## RuCoSi2 in P21, (001) surface, 9.2 Å film
DFT-PBEsol results
density of states within about 0.2 eV of the Fermi energy: 0.475 states/eV per atom
max. atomic spin moment m_s: 0.000 μB

## ordered Mg0.625Zn0.375 in P63/mcm, #193, Sn_{Mg} (8-fold site), 1 in 20
PET-OMat-S (machine-learned potential) results
energy of substitution: 0.21 eV